HSEsol gives AgZn2GaS4 [I-42m, #121] a static ε_r of 8.3. HSE06 predicts that PbDy2Te4 [P2/m] has a static ε_r of 27.9. r2SCAN predicts that AgAlTe2 [I-42d] has a static ε_r of 9.5. r2SCAN gives GaAlSb2 [P-4m2, #115] a static ε_r of 13.8.